First-principles data

When rhombohedral Se2 Sm1 Tl1 (R-3m, no. 166) is calculated with PBEsol+SOC, the magnetic moment is 1.3 μB/atom.

We ran PBEsol on orthorhombic Hf2 O8 Ti1 V1 (Imm2, no. 44) and found that its magnetic moment is 0.1 μB/atom.

We ran rMS-RPBEl on the (001) facet of LuVO3 perovskite (7.7 Å film) and found that its magnetic moment is 0.4 μB/atom.

We ran PBEsol+U on the (100) surface of ScInCrF6 (C2) (5.8 Å film) and found that its magnetic moment is 0.4 μB/atom.

When a two-dimensional crystal of rhombohedral Cl3 V1 (R-3, no. 148) (2 layers) is calculated with vdW-DF2, the magnetic moment is 0.5 μB/atom.

When orthorhombic ordered Mo1.5W0.5CrPdN (Fmmm, no. 69) is calculated with PBEsol, the magnetic moment is 0.1 μB/atom.

We ran LDA on the (0001) surface of Fe7Co2 (P-3m1) (21.8 Å film) and found that its magnetic moment is 2.3 μB/atom.

We ran HSEsol on a (110) film of Fe4PtNi (about 8 Å thick (on the ordered crystal's own axes)) and found that its magnetic moment is 2.3 μB/atom.

When the (101) facet of tetragonal Co1 Sb2 Y1 (P4/nmm, no. 129) (7.8 Å film) is calculated with v2-sregTM, the magnetic moment is 0.3 μB/atom.

When monoclinic Cr2 S4 Zr1 (C2/m, no. 12) is calculated with r²SCAN, the magnetic moment is 0.9 μB/atom.

When orthorhombic O4 Ti1 V1 (Pmc21, no. 26) is calculated with PBEsol, the magnetic moment is 0.2 μB/atom.

We ran PBEsol on tetragonal Ag1 Er1 Te2 (P-421m, no. 113) and found that its magnetic moment is 0.7 μB/atom.

When Mn3Fe3Co (R3m) is calculated with PBEsol (remark: not the ground state; doubtful), the magnetic moment is 0.3 μB/atom.

We ran HSE12s on monoclinic Fe3 Ni8 (C2/m, no. 12) (remark: doubtful: the run may have ended in a false, metastable or unconverged electronic or spin state) and found that its magnetic moment is 1.5 μB/atom.

We ran SOGGA on Hf2Zr2VSe10 (C2/m) and found that its magnetic moment is 0.1 μB/atom.

When tetragonal Fe5 Ga1 V4 (P4/mmm, no. 123) is calculated with PBEsol, the magnetic moment is 0.2 μB/atom.

When orthorhombic Fe1 Ge2 Mn1 Y1 (F222, no. 22) is calculated with PBEsol, the magnetic moment is 0.6 μB/atom.

We ran r²SCAN on the (11-20) surface of Co3Pd3Ni (R3m) (5.2 Å film) and found that its magnetic moment is 1.1 μB/atom.

We ran HISS on the (110) facet of tetragonal Co2 Pt1 (I4/mmm, no. 139) (7.4 Å film) and found that its magnetic moment is 1.6 μB/atom.

When the (10-10) facet of trigonal Cl6 Li1 Rb2 Ti1 (P-3m1, no. 164) (18.1 Å film) is calculated with r²SCAN, the magnetic moment is 0.1 μB/atom.

When the (10-10) facet of hexagonal Ge2 Mn6 P1 (P-62m, no. 189) (10.9 Å film) is calculated with r²SCAN+rVV10, the magnetic moment is 2.1 μB/atom.

When the (11-20) facet of trigonal La1 O6 Ru1 Sb1 (P312, no. 149) (5.3 Å film) is calculated with r²SCAN+D3(BJ), the magnetic moment is 0.2 μB/atom.

We ran r²SCAN on the (110) surface of Zr4CoAg (P4/mmm) (6.8 Å film) and found that its magnetic moment is 0.4 μB/atom.

When the (100) surface of Fe2ZnAl (I-4m2) (3.6 Å film) is calculated with r²SCAN, the magnetic moment is 1.2 μB/atom.

When the (110) facet of tetragonal Cr1 N2 Ni1 (I-42d, no. 122) (4.5 Å film) is calculated with PBEsol, the magnetic moment is 0.1 μB/atom.

We ran r²SCAN on the (0001) facet of trigonal Co1 Ru2 (P-3m1, no. 164) (12.6 Å film) and found that its magnetic moment is 1.0 μB/atom.

When a two-dimensional crystal of monoclinic I4 Mg1 V1 (P2/m, no. 10) (1 layer) is calculated with LDA, the magnetic moment is 0.5 μB/atom.

When the (001) facet of tetragonal Ba2 Co1 N2 (I4/mmm, no. 139) (6.3 Å film) is calculated with HSE06, the magnetic moment is 0.2 μB/atom.

When orthorhombic O8 Ti3 V1 (C222, no. 21) is calculated with HLE17, the magnetic moment is 0.1 μB/atom.

We ran PBEsol+SOC on monoclinic Ba1 Co1 O8 Te2 (C2/m, no. 12) and found that its magnetic moment is 0.2 μB/atom.

We ran PBEsol on the (100) surface of GdFe2B2 (I4/mmm) (5.4 Å film) and found that its magnetic moment is 1.9 μB/atom.

We ran PBEsol on the (110) facet of tetragonal Co1 Cu2 Ru1 (P4/mmm, no. 123) (7.1 Å film) and found that its magnetic moment is 0.7 μB/atom.